SevenNet-l3i5 (machine-learned potential) run on MnPtNi4 (Cmmm, no. 65), uniaxial strain ∥ [100]: +0.75% finished: lowest zone-centre optic mode frequency (negative when imaginary) = 116.6 1/cm
r²SCAN run on Nb2S5 (C2/c, no. 15) finished: lowest zone-centre optic mode frequency (negative when imaginary) = 60.26 1/cm
HSE run on Mo4W5 (P-3m1) finished: lowest zone-centre optic mode frequency (negative when imaginary) = 125.7 1/cm
GGA-PBEsol run on AgCuZnSiSe4 (I-4, no. 82) finished: lowest zone-centre optic mode frequency (negative when imaginary) = 43.85 1/cm
GGA-PBEsol run on SnGe5Si2 (Pmm2, no. 25) finished: lowest zone-centre optic mode frequency (negative when imaginary) = 64.26 1/cm
MACE-MPA-0 (machine-learned potential) run on AgPdCuSn (I-4m2, no. 119) finished: lowest zone-centre optic mode frequency (negative when imaginary) = 83.90 1/cm
r²SCAN run on ZrRuN (P4/nmm) finished: lowest zone-centre optic mode frequency (negative when imaginary) = 130.3 1/cm
SevenNet-0 (machine-learned potential) run on Mg2ZrCu4Ge (P4/mmm, no. 123) finished: lowest zone-centre optic mode frequency (negative when imaginary) = 32.40 1/cm
GGA-PBEsol run on RuO2 (P42/mnm), +3% biaxial strain in the (110) plane finished: lowest zone-centre optic mode frequency (negative when imaginary) = 173.6 1/cm
GGA-PBEsol run on Mo2PtNi (P4/mmm, no. 123) finished: lowest zone-centre optic mode frequency (negative when imaginary) = 126.0 1/cm
r²SCAN run on GaAl2As2Sb (Cm, no. 8) finished: lowest zone-centre optic mode frequency (negative when imaginary) = 75.67 1/cm, lattice thermal conductivity (κxx + κyy + κzz)/3 at room temperature = 31.73 W/m·K, mean phonon thermal conductivity κph at room temperature, excluding phonon-isotope scattering = 32.37 W/m·K
PBEsol+D4 run on K2CaH3F (Immm, no. 71), biaxially strained by +0.5% in the (001) plane finished: lowest zone-centre optic mode frequency (negative when imaginary) = 69.63 1/cm